Computed values

| compound | symmetry | system | method | remark | result |
|---|---|---|---|---|---|
| Si0.5Ge0.5(100) surface with OH bound to the Si atom and H to the Ge atom of each dimer, on alternating sides of the row | - | surface Si atom (bonded to O, Si and Ge, and to O of the adsorbate; 1.4 Å below the adsorbate-free surface's top heavy atom) beside reacted hexafluoroacetylacetone (enol) (inserted into a surface Ge-Si bond), surface concentration Γ = 0.82 nm⁻² | PBEsol ΔSCF on r²SCAN+rVV10 geometries | its lab check passed, but had no case like this; one random arrangement of the alloy; other products may be lower | core-level Si 2p3/2 binding energy (from the vacuum level of the adsorbate-free surface, calibrated to one measured line) 105.34 eV; core-level Si 2p3/2 binding-energy shift (relative to the substrate's own line) 1.58 eV |
| diffusion of the W vacancy along the (211) twin boundary in C11b WSi2 | - | - | RPBE | not checked against measurements; may depend on the cell's width | segregation energy from the same defect in bulk WSi2 (negative if bound) -0.35 eV |
| B on Si's site with added H near the interface of HfO2 on Si(001) | - | 3.1 Å into the Si from interface 1, the upper (001) face of Si against HfO2 | HISS | one site in one model; one charge is only metastable; the passivant doesn't stay bonded at the defect; the same calculation in HSE06 missed its lab check | transition level above valence band of Si (-1/-2) 1.91 eV |
| N(Si)2 dangling-bond defect near the interfaces of Si3N4 with the polar faces of GaN | - | amorphous Si3N4 on GaN(000-1) (N face), interface no. 2, 1.8 Å from the interface into the Si3N4 | DFT-r2SCAN | one site in one model; shallow levels aren't counted | stable charge with the Fermi level at the VBM of GaN 0.00 e; stable charge with the Fermi level at the CBM of GaN -1 e |
| zinc-blende GaSb | F-43m | interstitial Al, charge +1, no free-carrier scattering, 1e20 defects/cm³ | r²SCAN + T-matrix and Boltzmann transport | this method missed its lab check on dopants that give free carriers; the defect's scattering is probably a little low | mean phonon-defect scattering rate (0.5 THz) 0.063 ns⁻¹; mean phonon-defect scattering rate (1 THz) 2.1 ns⁻¹; mean phonon-defect scattering rate (1.5 THz) 56 ns⁻¹; mean phonon-defect scattering rate (2 THz) 54 ns⁻¹; mean phonon-defect scattering rate (3 THz) 100 ns⁻¹ |
| NH3* → NH2* + H* on Mo(321) precovered with 3.0 (CH3)3CN/nm² | - | cell cross-section 1.67 nm^2 | optB88-vdW//rev-vdW-DF2 | the same calculation in rev-vdW-DF2 missed its lab check on clean surfaces' barriers; the layer rearranges into a lower form than its reference; the layer has a lower arrangement that the search missed; counts from the reactant's rearranged layer; the top may be too high, as its layer is in a higher form than the reactant's; the search may have missed a lower arrangement of the layer | activation barrier from the adsorbed reactant 0.82 eV |
| Al diffusion along the Mo(110)/Ti-terminated TiN(111) coincidence interface | - | lattices matched 14:13 by surface cells, in-plane rotation 0.8°, TiN lattice strained to fit by 0.2% and -2.7% | RPBE | the same calculation in r2SCAN missed its lab check; an idealized interface | segregation energy from its most stable site in bulk Mo (negative if bound) -0.12 eV |
| polar orthorhombic (Pca21) HfO2 with Ti on 6.25% of the cation sites | - | in-plane cell vectors of the polar phase's (001) plane scaled by +2% biaxial strain, own orientation of lowest energy, one special quasi-random Hf30Ti2O64 cell | DFT-PBEsol | not checked against measurements | energy relative to the polar Pca21 film -11.7 meV per formula unit |